formula & symmetry & case & theory & remark & result & measured \\
\hline
β-manganese dioxide & - & - & r2SCAN & - & cell parameter a 4.383 angstrom; unit-cell parameter c 2.861 angstrom; mass density 5.252 g/cm³; average nearest-neighbor distance ⟨d$_{NN}$⟩ 1.874 angstrom & a = 4.395, c = 2.86 Å (β, rutile type), density 5.06 g/cm³ (pyrolusite, single crystal) \\
FeCo$_{4}$Cu$_{3}$ & Pmmm & - & EAM (force field) & - & minimum optical phonon frequency ω$_{min}$ at the Γ point (imaginary modes negative) 137.6 1/cm & - \\
18R-tin diselenide & R-3m & - & BEEF-vdW & - & calculated band gap 0.7 eV & SnSe2 (P-3m1): band gap 1.0 eV \\
AgPdAu$_{2}$In & P3m1 & lattice fixed to that of CoPdAu$_{2}$In & PBEsol & - & average nearest-neighbor distance ⟨d$_{NN}$⟩ 2.640 angstrom; average distance from the Ag site to its 6 nearest neighbors 2.603 angstrom & - \\
MoFeGa & Imm2 & two-up, one-down spin sequence & HSE06 & doubtful: it relaxed to a cell whose proportions differ from the given one's by over 8% & calculated band gap 0.0 eV & - \\
SrPd$_{3}$B & Imma & - & GAM & - & calculated band gap 0.0 eV & - \\
Fe$_{3}$PdNi$_{12}$ & P4/mmm & shear strain of +4.5% between the [001] and [110] directions & PBEsol+DMFT & - & largest screened d-shell local moment in the paramagnetic phase 2.533 μB; highest instantaneous on-site magnetic moment of the d electrons 2.754 μB & - \\
B-Ta2O5 & C2/c & -4.5% uniaxial strain along [100] & MACE-MPA-0 (machine-learned potential) & - & elastic strain energy 18.92 meV per atom; uniaxial tensile stress (negative in compression) -10.80 GPa & - \\